Calculated properties

Mo5Nb (010) (No. 65), thickness t = 6.7 Å by GGA-PBEsol -> mean nearest-neighbour distance 2.670 Å, z_max − z_min of the slab's atomic positions 4.640 Å, shortest interatomic distance d_min 2.632 Å